DFT results

| Formula | Space group | Case | Method | Volume per atom [Å³/atom] |
|---|---|---|---|---|
| Au3Cu2Ag3 | P-4m2 | (001) biaxial strain, ε = -1.5% | EAM (force field) | 15.6 |
| Pb2HfTiO6 | I4mm | - | DFT (LDA) | 12.7 |